Relaxed structures from a DFT study of a Si vacancy near the interface of SiO2 on Si(111)

They can include metastable forms and reference structures, such as a clean host or a free molecule. Learned potentials proposed many of the starting structures, and made any amorphous part.

A periodic cell (H6O85Si181, charge -1, net moment 1 μB), relaxed in r2SCAN:
272
Lattice="11.5491 0 0 0 13.3358 0 -0.2515 0.7446 30.4363" pbc="T T T"
Si 7.599 0.195 0.642
Si 9.539 3.623 0.568
Si 11.432 0.284 0.686
Si 1.953 3.453 0.73
Si 0.027 6.898 0.718
Si 3.752 6.931 0.72
Si 1.849 10.276 0.712
Si 5.599 10.333 0.685
Si 9.582 10.258 0.657
Si 3.774 0.39 0.771
Si 5.67 3.597 0.807
Si 7.613 6.849 0.827
Si 7.586 9.165 1.336
Si 7.64 2.458 1.389
Si 11.457 2.508 1.439
Si 1.843 12.522 1.429
Si 1.894 5.72 1.476
Si 9.606 5.809 1.48
Si 11.487 9.135 1.478
Si 3.747 9.15 1.515
Si 5.663 12.522 1.505
Si 9.534 12.47 1.467
Si 5.656 5.816 1.568
Si 3.815 2.5 1.745
Si 7.614 9.16 3.746
Si 7.643 2.473 3.784
Si 11.471 2.497 3.819
Si 1.873 5.779 3.844
Si 9.585 5.808 3.837
Si 11.475 9.144 3.833
Si 1.844 12.503 3.808
Si 9.543 12.482 3.824
Si 5.684 5.824 3.904
Si 3.772 9.154 3.863
Si 5.686 12.503 3.86
Si 3.79 2.492 4.038
Si 9.553 1.371 4.611
Si 7.639 4.7 4.599
Si 11.489 4.701 4.648
Si 1.847 8.019 4.616
Si 9.532 8.046 4.597
Si 5.71 8.06 4.632
Si 3.756 11.387 4.636
Si 7.616 11.366 4.602
Si 11.473 11.376 4.607
Si 1.824 1.367 4.663
Si 5.74 1.371 4.68
Si 3.778 4.725 4.729
Si 1.836 1.368 7.024
Si 5.73 1.372 7.027
Si 9.554 1.375 6.976
Si -0.059 4.711 6.999
Si 7.643 4.711 6.963
Si 1.855 8.032 6.974
Si 9.546 8.044 6.974
Si 5.715 8.056 6.992
Si 3.768 11.386 6.999
Si 7.629 11.371 6.968
Si 11.471 11.379 6.969
Si 3.785 4.722 7.059
Si 7.644 0.249 7.788
Si 3.781 0.272 7.802
Si 11.458 0.252 7.797
Si 1.852 3.598 7.803
Si 5.729 3.604 7.783
Si 9.558 3.599 7.758
Si 7.627 6.93 7.784
Si 11.478 6.938 7.775
Si 3.784 6.951 7.796
Si 1.835 10.257 7.757
Si 5.702 10.277 7.776
Si 9.55 10.266 7.771
Si 7.64 0.268 10.144
Si 5.749 3.613 10.13
Si 9.562 3.61 10.107
Si -0.064 6.934 10.141
Si 3.8 6.936 10.148
Si 1.829 10.253 10.114
Si 5.707 10.277 10.135
Si 9.552 10.274 10.14
Si 3.786 0.281 10.174
Si 11.458 0.257 10.159
Si 1.862 3.605 10.153
Si 7.632 6.926 10.154
Si -0.08 2.494 10.906
Si 3.814 2.534 10.918
Si 7.665 2.491 10.926
Si 1.873 5.83 10.937
Si 9.565 5.821 10.926
Si 3.764 9.169 10.889
Si 7.631 9.162 10.925
Si 1.844 12.469 10.903
Si 5.718 12.491 10.943
Si 5.707 5.812 10.967
Si -0.091 9.148 10.951
Si 9.53 12.485 10.974
Si 3.765 9.171 13.231
Si -0.067 2.499 13.255
Si 3.841 2.57 13.272
Si 7.693 2.591 13.275
Si 1.895 5.821 13.305
Si 5.792 5.76 13.336
Si 9.509 5.771 13.275
Si 11.435 9.134 13.328
Si 7.634 9.156 13.288
Si 1.838 12.458 13.253
Si 5.724 12.499 13.311
Si 9.51 12.504 13.35
Si 1.907 1.389 13.863
Si 5.682 8.029 13.944
Si 5.774 1.433 13.98
Si -0.058 4.724 14.034
Si 3.781 11.379 14.047
Si 9.566 1.413 14.116
Si 9.504 7.973 14.109
Si 1.858 8.055 14.053
Si 11.431 11.375 14.083
Si 3.814 4.769 14.22
Si 7.601 11.346 14.188
Si 7.688 4.706 14.309
Si 1.962 1.372 16.15
Si 5.893 1.427 16.305
Si 5.627 8.073 16.254
Si 0.01 4.725 16.382
Si 1.803 8.12 16.405
Si 3.758 11.423 16.401
Si 11.329 11.35 16.443
Si 9.622 1.439 16.504
Si 9.352 7.778 16.484
Si 7.565 11.28 16.611
Si 3.797 4.864 16.684
O 6.303 2.888 16.982
Si 3.897 13.698 17.029
Si 1.76 10.35 17.114
Si 0.071 13.636 17.063
Si 1.867 3.486 17.185
Si 7.232 6.631 17.176
Si -0.09 6.941 17.162
Si 7.688 13.571 17.158
Si 9.661 3.695 17.305
Si 3.754 7.15 17.299
Si 9.45 10.028 17.294
Si 5.548 10.172 17.285
Si 6.044 4.458 17.375
H 3.855 13.732 18.512
O 0.518 0.472 18.657
O 7.449 0.508 18.78
O 1.551 3.008 18.758
O 6.913 6.794 18.843
O 1.656 10.344 18.753
O 4.079 7.481 18.915
O 5.246 9.871 18.907
O 9.898 3.845 18.957
O 9.541 9.852 18.95
Si 6.545 5.32 19.518
Si 0.165 6.837 19.486
Si 1.185 1.645 19.554
H 1.231 5.865 19.831
Si 4.534 8.743 19.859
O 8.006 11.643 20.049
O 10.28 6.265 20.085
O 0.613 8.296 20.116
Si 8.037 13.251 20.144
Si 9.531 4.817 20.211
Si 1.625 9.575 20.164
O 2.515 1.071 20.276
O 7.916 4.889 20.286
Si 8.913 10.343 20.355
O 9.533 13.793 20.378
O 5.315 5.318 20.615
O 3.152 9.223 20.556
O 0.122 1.93 20.737
O 5.527 8.478 21.14
O 7.997 9.23 21.078
O 1.131 10.647 21.262
O 10.067 10.722 21.402
O 7.176 13.729 21.393
Si 10.644 0.903 21.451
O 4.761 1.375 21.528
O 9.999 4.191 21.614
Si 3.163 1.449 21.694
O -0.139 12.908 21.947
Si 6.708 9.144 22.047
Si -0.121 11.295 22.022
O 2.728 2.95 22.134
Si 5.207 5.478 22.223
Si 6.02 0.846 22.377
O 6.656 6.064 22.628
O 1.417 6.788 22.555
O 6.299 10.611 22.606
O 10.04 1.776 22.685
O 3.965 6.417 22.722
Si 10.422 3.349 22.905
H 0.61 7.165 22.912
O 2.652 13.767 22.857
O 5.132 4.078 23.034
O 0.432 3.494 23.2
O 5.545 12.967 23.303
O 6.609 1.977 23.357
O 7.089 8.378 23.447
Si 1.989 3.396 23.512
Si 2.582 6.33 23.585
O -0.032 10.851 23.564
Si 6.025 11.555 23.882
Si 7.023 6.854 23.976
Si 5.993 3.248 24.114
O 2.485 4.801 24.076
O 9.732 3.959 24.222
Si 2.258 0.704 24.411
O 8.422 6.294 24.606
O 2.311 2.297 24.655
O 0.738 13.591 24.673
O 7.223 4.028 24.782
O 4.811 11.039 24.81
O 7.324 11.747 24.847
O 2.285 10.885 24.936
H 9.847 13.068 24.872
O 5.795 6.571 25.023
O 2.39 7.157 24.98
Si 0.704 10.584 24.963
Si 8.635 4.738 25.079
O 5.015 2.833 25.334
O 0.579 9.018 25.289
O 3.295 13.249 25.368
Si 3.534 11.66 25.583
Si 11.095 13.055 25.63
Si 1.483 7.934 26.071
O 0.008 11.548 26.062
Si 7.539 11.978 26.438
O 9.033 4.662 26.645
Si 5.734 6.248 26.614
O 7.536 13.547 26.822
Si 5.078 3.233 26.901
O 0.361 7.124 26.944
O 8.939 11.291 26.881
O 10.928 13.977 26.936
O 5.793 4.686 27.015
O 7.04 7.016 27.134
O 2.485 8.593 27.164
O 3.75 11.432 27.175
O 4.369 6.793 27.253
O 6.361 11.273 27.261
O 3.62 3.302 27.567
O 5.904 2.106 27.699
O 8.47 2.413 27.846
O 10.915 3.163 27.791
O 10.636 9.367 27.777
O 1.548 1.77 27.91
Si 9.4 3.717 27.907
Si 7.293 1.339 27.955
Si -0.053 1.667 28.032
Si 3.771 8.08 28.006
O 4.908 9.221 28.014
Si 5.015 10.831 27.996
O 9.476 7.045 28.065
Si 10.917 7.779 28.056
Si 9.312 10.265 28.073
O 8.071 9.228 28.227
Si 7.975 7.615 28.272
Si 2.679 2.627 28.682
O 9.221 4.45 29.343
O 9.47 11.1 29.444
O 7.287 14.039 29.438
O 11.067 1.088 29.477
O 0.016 7.606 29.518
O 3.379 7.685 29.51
O 5.059 11.351 29.514
O 3.507 1.57 29.602
O 1.982 3.809 29.567
O 7.284 7.208 29.658
H 1.616 10.976 29.655
H 5.254 4.357 29.761

A periodic cell (H6O85Si181, charge -1, net moment 1 μB), relaxed in r2SCAN:
272
Lattice="11.5491 0 0 0 13.3358 0 -0.2515 0.7446 30.4363" pbc="T T T"
Si 9.537 3.623 0.514
Si 7.603 0.206 0.628
Si 11.429 0.279 0.693
Si 1.952 3.447 0.728
Si 0.026 6.891 0.715
Si 3.746 6.934 0.726
Si 9.583 10.248 0.67
Si 1.845 10.272 0.729
Si 5.6 10.325 0.702
Si 3.777 0.388 0.777
Si 5.661 3.595 0.81
Si 7.616 6.844 0.823
Si 7.642 2.466 1.377
Si 11.446 2.51 1.427
Si 7.583 9.158 1.355
Si 1.841 12.521 1.437
Si 1.89 5.715 1.485
Si 9.605 5.797 1.471
Si 3.742 9.147 1.535
Si 11.485 9.126 1.496
Si 5.67 12.523 1.503
Si 9.527 12.468 1.469
Si 5.653 5.816 1.568
Si 3.809 2.497 1.755
Si 7.634 2.477 3.781
Si 11.453 2.501 3.817
Si 9.57 5.802 3.837
Si 7.601 9.159 3.77
Si 1.833 12.502 3.817
Si 9.531 12.484 3.833
Si 1.856 5.775 3.859
Si 5.67 5.822 3.909
Si 3.756 9.147 3.885
Si 11.463 9.137 3.855
Si 5.679 12.503 3.862
Si 3.776 2.492 4.049
Si 9.537 1.375 4.623
Si 7.625 4.699 4.61
Si 1.831 8.01 4.648
Si 9.517 8.039 4.613
Si 3.747 11.386 4.64
Si 7.606 11.372 4.623
Si 11.46 11.376 4.62
Si 1.804 1.369 4.668
Si 5.73 1.372 4.684
Si 3.763 4.724 4.744
Si 11.469 4.698 4.665
Si 5.695 8.054 4.654
Si 1.808 1.37 7.031
Si 5.709 1.373 7.035
Si 9.53 1.383 6.996
Si 7.617 4.71 6.98
Si 11.454 4.709 7.022
Si 1.825 8.019 7.015
Si 5.691 8.046 7.018
Si 9.518 8.04 6.994
Si 3.753 11.383 7.003
Si 7.612 11.384 6.997
Si 11.454 11.38 6.987
Si 3.758 4.718 7.079
Si 3.755 0.271 7.802
Si 7.62 0.269 7.827
Si 11.432 0.258 7.817
Si 1.818 3.596 7.821
Si 5.703 3.602 7.802
Si 9.522 3.603 7.803
Si 3.76 6.94 7.836
Si 7.604 6.922 7.817
Si 11.433 6.929 7.819
Si 1.822 10.255 7.769
Si 5.685 10.274 7.785
Si 9.531 10.267 7.79
Si 1.819 10.247 10.125
Si 5.694 10.272 10.14
Si 3.752 0.274 10.172
Si 7.608 0.299 10.197
Si 11.425 0.268 10.184
Si 1.811 3.604 10.174
Si 5.705 3.606 10.154
Si 9.51 3.623 10.165
Si 3.759 6.922 10.197
Si 7.599 6.916 10.195
Si 11.407 6.918 10.195
Si 9.532 10.276 10.16
Si 3.764 2.523 10.922
Si 3.759 9.163 10.908
Si 7.613 9.158 10.946
Si 1.811 12.467 10.908
Si 5.686 12.487 10.941
Si 7.611 2.529 11.025
Si 11.418 2.505 10.956
Si 1.804 5.827 10.964
Si 5.677 5.793 11.009
Si 11.446 9.149 10.958
Si 9.498 12.493 10.993
Si 9.49 5.806 11.057
Si 3.764 9.156 13.248
Si 3.77 2.549 13.271
Si 11.406 2.519 13.314
Si 1.757 5.821 13.327
Si 7.622 9.148 13.308
Si 11.434 9.143 13.326
Si 1.797 12.457 13.256
Si 5.677 12.47 13.298
Si 7.584 2.596 13.415
Si 5.647 5.765 13.387
Si 9.466 12.513 13.366
Si 9.35 5.745 13.464
Si 1.834 1.385 13.874
Si 5.675 1.375 14.013
Si 5.678 8.027 14.007
Si 3.738 11.362 14.038
Si 11.374 4.735 14.149
Si 9.52 8.001 14.121
Si 1.856 8.059 14.062
Si 11.392 11.383 14.082
Si 9.494 1.417 14.171
Si 3.66 4.751 14.195
Si 7.566 11.343 14.187
Si 7.372 4.69 14.622
Si 1.904 1.357 16.158
Si 5.702 1.434 16.337
Si 5.927 7.835 16.306
Si 2.027 8.141 16.407
Si 3.817 11.34 16.38
Si 11.368 11.414 16.437
Si -0.003 4.84 16.51
Si 9.613 7.972 16.485
Si 9.469 1.427 16.569
Si 3.744 4.744 16.621
Si 7.549 11.293 16.602
Si 5.886 3.748 16.799
Si 3.813 13.6 17.044
Si 7.883 6.457 17.129
Si 1.813 10.37 17.099
Si 0.007 13.695 17.092
Si 1.806 3.461 17.205
Si 0.124 7.078 17.189
Si 5.634 10.023 17.239
Si 7.529 13.586 17.191
O 9.101 2.896 17.263
Si 3.961 7.052 17.301
Si 9.51 10.16 17.305
Si 9.532 4.457 17.647
O 6.409 4.024 18.367
H 3.773 13.617 18.524
O 7.091 6.518 18.643
O 1.679 10.412 18.735
O 0.531 13.784 18.671
O 7.335 0.47 18.825
O 1.572 2.977 18.788
O 4.167 7.428 18.932
O 5.313 9.819 18.871
O 9.562 9.898 18.95
Si 6.697 5.177 19.489
Si 0.216 6.975 19.527
Si 1.222 1.603 19.57
Si 4.576 8.729 19.842
H 1.235 5.968 19.911
Si 9.615 4.947 20.039
O 10.29 6.458 20.079
O 8.038 11.647 20.094
O 0.646 8.421 20.182
Si 1.675 9.68 20.163
Si 8.024 13.253 20.158
O 9.519 0.504 20.309
O 2.548 1.022 20.289
O 8.013 4.84 20.383
Si 8.947 10.344 20.372
O 5.429 5.282 20.528
O 3.199 9.266 20.505
O 0.155 1.895 20.742
O 5.554 8.48 21.134
O 8.022 9.235 21.094
O 1.205 10.786 21.244
O 10.277 4.201 21.327
Si 10.604 0.929 21.425
O 10.129 10.679 21.4
O 7.22 13.71 21.453
O 4.79 1.346 21.55
Si 3.191 1.412 21.707
Si 6.717 9.165 22.048
Si -0.093 11.324 22.023
O 11.312 12.932 21.995
O 2.742 2.914 22.13
Si 5.253 5.467 22.138
Si 6.048 0.839 22.415
O 1.43 6.779 22.546
O 9.98 1.88 22.586
O 6.656 6.111 22.609
O 3.973 6.37 22.626
O 6.306 10.64 22.588
Si 10.463 3.439 22.731
H 0.656 7.201 22.923
O 2.668 13.735 22.868
O 5.195 4.069 22.954
O 0.439 3.473 23.208
O 6.636 1.974 23.384
O 5.565 12.975 23.355
Si 2 3.373 23.501
Si 2.616 6.306 23.544
O 7.047 8.418 23.469
O 0.024 10.839 23.549
O 9.689 4.168 23.939
Si 6.045 11.547 23.895
O 2.518 4.78 24.043
Si 6.986 6.887 23.976
Si 6.02 3.273 24.088
Si 2.273 0.685 24.421
O 8.387 6.363 24.62
O 2.318 2.28 24.652
O 0.758 13.565 24.687
O 7.249 4.053 24.765
O 4.834 11.022 24.822
O 7.35 11.714 24.857
H 9.866 13.049 24.875
Si 8.661 4.792 24.987
O 5.763 6.57 25.022
O 2.432 7.131 24.951
Si 0.735 10.559 24.957
O 2.314 10.868 24.952
O 5.008 2.892 25.293
O 0.614 8.988 25.259
O 3.314 13.238 25.382
Si 3.559 11.648 25.596
Si 11.111 13.022 25.636
Si 1.52 7.906 26.046
O 0.02 11.51 26.054
Si 7.562 11.963 26.446
O 9.153 4.635 26.525
Si 5.738 6.234 26.616
O 7.561 13.534 26.814
Si 5.076 3.232 26.875
O 0.393 7.111 26.935
O 8.964 11.285 26.893
O 5.81 4.673 27.018
O 10.948 13.932 26.951
O 7.053 6.994 27.128
O 2.517 8.576 27.137
O 3.773 11.422 27.187
O 4.384 6.769 27.286
O 6.385 11.267 27.28
O 5.889 2.073 27.642
O 3.621 3.293 27.555
O 8.444 2.449 27.761
O 10.927 3.126 27.776
Si 9.423 3.716 27.838
O 10.657 9.352 27.771
Si 7.298 1.349 27.92
O 1.56 1.747 27.927
Si -0.04 1.636 28.038
O 9.495 7.029 28.038
Si 10.939 7.762 28.042
Si 3.785 8.071 28.009
O 4.929 9.206 28.013
Si 5.037 10.817 28.007
Si 9.334 10.247 28.076
O 8.09 9.21 28.211
Si 7.993 7.598 28.259
Si 2.69 2.622 28.683
O 9.227 4.446 29.282
O 7.309 0.749 29.419
O 11.065 1.072 29.484
O 0.018 7.59 29.515
O 3.368 7.704 29.515
O 9.482 11.068 29.457
O 5.07 11.328 29.527
O 3.524 1.576 29.61
O 1.99 3.806 29.566
O 7.306 7.204 29.652
H 1.611 10.966 29.672
H 5.236 4.353 29.764

A periodic cell (H6O85Si181), relaxed in r2SCAN:
272
Lattice="11.5491 0 0 0 13.3358 0 -0.2515 0.7446 30.4363" pbc="T T T"
Si 7.576 0.213 0.628
Si 9.534 3.636 0.569
Si 11.422 0.301 0.686
Si 1.95 3.469 0.727
Si 0.025 6.909 0.718
Si 3.744 6.944 0.715
Si 1.841 10.293 0.714
Si 5.594 10.344 0.695
Si 9.58 10.271 0.658
Si 3.768 0.41 0.767
Si 5.661 3.615 0.809
Si 7.612 6.861 0.824
Si 7.581 9.18 1.344
Si 7.631 2.475 1.387
Si 11.452 2.525 1.44
Si 1.834 12.542 1.424
Si 1.888 5.733 1.484
Si 9.602 5.823 1.484
Si 11.481 9.148 1.48
Si 3.736 9.163 1.515
Si 5.652 12.538 1.508
Si 9.517 12.49 1.452
Si 5.65 5.835 1.566
Si 3.808 2.518 1.748
Si 7.627 2.496 3.784
Si 11.455 2.522 3.823
Si 9.57 5.831 3.843
Si 7.601 9.19 3.76
Si 11.46 9.165 3.836
Si 1.83 12.528 3.803
Si 9.524 12.511 3.815
Si 1.857 5.797 3.855
Si 5.67 5.848 3.905
Si 3.753 9.172 3.866
Si 5.671 12.527 3.863
Si 3.776 2.515 4.042
Si 9.534 1.397 4.615
Si 7.623 4.723 4.602
Si 1.828 8.037 4.625
Si 5.694 8.085 4.635
Si 9.517 8.071 4.603
Si 3.74 11.41 4.629
Si 7.602 11.403 4.618
Si 11.454 11.404 4.595
Si 1.808 1.392 4.664
Si 5.726 1.395 4.685
Si 3.766 4.747 4.736
Si 11.469 4.722 4.662
Si 1.813 1.396 7.025
Si 5.71 1.403 7.035
Si 9.529 1.409 6.987
Si 7.619 4.739 6.97
Si 11.46 4.735 7.019
Si 1.826 8.055 6.986
Si 5.692 8.088 6.996
Si 9.523 8.079 6.98
Si 3.749 11.416 6.99
Si 7.611 11.426 6.997
Si 11.448 11.414 6.957
Si 3.765 4.747 7.07
Si 1.812 10.291 7.738
Si 3.758 0.3 7.799
Si 7.622 0.312 7.842
Si 11.433 0.284 7.797
Si 1.827 3.624 7.811
Si 5.71 3.63 7.798
Si 9.523 3.627 7.786
Si 3.76 6.977 7.799
Si 7.605 6.961 7.783
Si 11.443 6.963 7.794
Si 5.682 10.313 7.773
Si 9.532 10.305 7.773
Si 9.519 3.643 10.147
Si 1.806 10.294 10.087
Si 5.687 10.319 10.129
Si 9.534 10.321 10.141
Si 3.758 0.307 10.17
Si 11.429 0.291 10.159
Si 7.613 0.355 10.224
Si 1.828 3.631 10.162
Si 5.718 3.642 10.152
Si 3.758 6.972 10.15
Si 7.601 6.97 10.153
Si 11.444 6.965 10.167
Si 11.434 2.522 10.92
Si 3.78 2.554 10.923
Si 5.675 5.849 10.944
Si 1.833 5.855 10.945
Si 3.735 9.211 10.864
Si 7.613 9.208 10.914
Si 11.447 9.193 10.941
Si 1.814 12.501 10.897
Si 9.511 5.851 10.954
Si 5.691 12.53 10.951
Si 9.505 12.531 10.992
Si 7.622 2.598 11.076
Si 3.713 9.233 13.195
Si 1.805 12.496 13.246
Si 11.437 2.527 13.267
Si 3.8 2.58 13.275
Si 1.836 5.851 13.312
Si 5.666 5.87 13.304
Si 9.495 5.863 13.321
Si -0.093 9.204 13.309
Si 7.621 9.209 13.272
Si 5.699 12.533 13.312
Si 9.475 12.555 13.366
Si 7.628 2.711 13.508
Si 1.861 1.412 13.872
Si 5.63 8.13 13.898
Si 3.744 11.416 14.034
Si 5.71 1.448 14.054
Si -0.108 4.739 14.061
Si 1.85 8.08 14.067
Si 9.534 8.076 14.077
Si 11.407 11.428 14.096
Si 9.532 1.459 14.179
Si 3.751 4.775 14.199
Si 7.577 11.385 14.195
Si 7.558 5.018 14.439
Si 1.911 1.289 16.154
Si 5.697 7.995 16.193
Si 5.712 1.299 16.375
Si -0.065 4.66 16.406
Si 9.468 7.821 16.427
Si 1.888 7.991 16.427
Si 3.738 11.277 16.376
Si 11.35 11.286 16.453
Si 9.605 1.368 16.557
Si 3.826 4.705 16.636
Si 7.445 6.48 16.64
Si 7.561 11.281 16.616
Si 1.765 10.226 17.12
Si 3.776 13.507 17.068
Si 0.053 13.558 17.112
Si 1.82 3.398 17.177
Si 5.849 3.491 17.171
Si -0.041 6.879 17.165
Si 7.626 13.578 17.213
Si 9.59 3.604 17.35
Si 3.889 7.011 17.299
Si 9.456 10.031 17.3
Si 5.59 10.095 17.26
O 6.973 6.04 18.192
H 3.735 13.554 18.546
O 0.528 13.763 18.689
O 7.437 0.495 18.836
O 1.55 2.968 18.763
O 6.203 3.638 18.777
O 1.662 10.32 18.755
O 4.228 7.408 18.893
O 5.296 9.823 18.883
O 9.538 9.812 18.945
O 9.85 3.789 18.986
Si 6.635 5.058 19.465
Si 0.246 6.802 19.488
Si 1.196 1.608 19.578
H 1.355 5.862 19.782
Si 4.591 8.697 19.844
O 10.396 6.196 20.112
O 0.646 8.269 20.111
O 8.055 11.629 20.052
Si 9.586 4.789 20.247
Si 1.66 9.544 20.165
Si 8.055 13.234 20.189
O 2.533 1.042 20.284
O 7.989 5.005 20.326
Si 8.95 10.323 20.362
O 9.54 13.804 20.418
O 5.422 5.401 20.509
O 3.189 9.151 20.502
O 0.139 1.915 20.755
O 5.582 8.46 21.125
O 8.033 9.22 21.096
O 1.197 10.609 21.28
O 10.134 10.687 21.373
Si 10.674 0.883 21.483
O 4.78 1.322 21.527
O 7.197 13.665 21.453
O 10.007 4.13 21.64
Si 3.185 1.413 21.705
O -0.096 12.878 21.927
Si -0.068 11.267 22.021
O 2.755 2.916 22.139
Si 5.268 5.504 22.133
Si 6.738 9.141 22.064
Si 6.024 0.811 22.408
O 1.448 6.727 22.525
O 6.689 6.102 22.602
O 3.997 6.401 22.645
O 6.307 10.606 22.603
O 10.11 1.745 22.742
Si 10.465 3.327 22.947
O 5.212 4.074 22.894
H 0.636 7.073 22.9
O 2.662 13.736 22.864
O 0.474 3.527 23.211
O 5.535 12.944 23.341
O 6.6 1.954 23.375
Si 2.031 3.38 23.519
O 7.107 8.389 23.47
Si 2.633 6.303 23.552
O -0.009 10.833 23.562
Si 6.032 11.529 23.9
Si 7.042 6.854 23.976
Si 5.999 3.275 24.058
O 2.577 4.777 24.06
O 9.765 3.946 24.252
Si 2.268 0.677 24.42
O 8.443 6.29 24.596
O 2.317 2.272 24.66
O 7.238 4.037 24.731
O 0.749 13.564 24.677
O 4.823 11 24.825
O 2.413 7.138 24.942
O 2.299 10.868 24.941
O 7.337 11.721 24.855
H 9.858 13.048 24.884
O 5.811 6.557 25.014
Si 0.719 10.562 24.967
Si 8.645 4.734 25.075
O 4.976 2.935 25.264
O 0.598 8.993 25.274
O 3.311 13.227 25.375
Si 3.547 11.637 25.593
Si 11.106 13.033 25.64
Si 1.511 7.91 26.049
O 0.019 11.523 26.064
Si 7.557 11.963 26.445
O 9.009 4.659 26.647
Si 5.756 6.245 26.611
O 7.566 13.533 26.824
Si 5.071 3.252 26.852
O 0.391 7.113 26.943
O 8.959 11.278 26.882
O 10.949 13.96 26.943
O 5.822 4.683 27.01
O 7.06 7.02 27.126
O 2.518 8.578 27.133
O 3.761 11.416 27.185
O 4.393 6.783 27.258
O 6.376 11.268 27.275
O 5.889 2.079 27.59
O 3.625 3.32 27.551
O 10.899 3.158 27.773
O 10.66 9.36 27.778
Si 7.274 1.338 27.931
O 1.55 1.793 27.912
O 8.447 2.418 27.862
Si 9.387 3.716 27.909
Si -0.05 1.672 28.028
Si 10.94 7.77 28.05
Si 3.788 8.072 28.002
O 4.925 9.213 28.029
Si 5.029 10.824 28.007
O 9.497 7.038 28.056
Si 9.336 10.257 28.076
O 8.094 9.222 28.233
Si 7.996 7.61 28.269
Si 2.686 2.652 28.674
O 9.223 4.455 29.344
O 7.222 0.73 29.427
O 9.485 11.097 29.446
O 11.067 1.106 29.478
O 0.026 7.6 29.521
O 3.372 7.686 29.505
O 5.064 11.351 29.523
O 3.515 1.6 29.602
O 1.99 3.835 29.564
O 7.302 7.209 29.658
H 1.605 10.992 29.658
H 5.244 4.372 29.763
